Computed values

We ran Meep, on r2SCAN with the gap of HSE06 on monoclinic SrSbO3 (#14) and found that its WGP extinction ratio at 365 nm is 13.9 dB and its WGP transmittance at 365 nm is 68 %. We ran Meep, on r2SCAN with the gap of HSE06 on tetragonal MgAgSb (magnesium silver antimonide) (#120) and found that its WGP extinction ratio at 365 nm is 39.6 dB and its WGP transmittance at 365 nm is 66 %. When tetragonal TaRe2B (#82) is calculated with Meep, on r2SCAN, the WGP extinction ratio at 365 nm is 41.0 dB and the WGP transmittance at 365 nm is 63 %. We ran Meep, on r2SCAN+U with the gap of HSE06 on TiOSe (P213) and found that its WGP extinction ratio at 365 nm is 39.4 dB and its WGP transmittance at 365 nm is 57 %. When tetragonal TiNb2O3 (#123) is calculated with Meep, on r2SCAN, the WGP extinction ratio at 365 nm is 21.6 dB and the WGP transmittance at 365 nm is 64 %. We ran Meep, on r2SCAN+rVV10 on orthorhombic ScSe5 (#63) and found that its WGP extinction ratio at 365 nm is 12.0 dB and its WGP transmittance at 365 nm is 65 %. When tetragonal HgSn2Ge4SiAs2 (#119) is calculated with Meep, on r2SCAN, the WGP extinction ratio at 365 nm is 48.5 dB and the WGP transmittance at 365 nm is 60 %. We ran Meep, on r2SCAN on orthorhombic HgGe6SiSbAs (#44) and found that its WGP extinction ratio at 365 nm is 49.8 dB and its WGP transmittance at 365 nm is 59 %.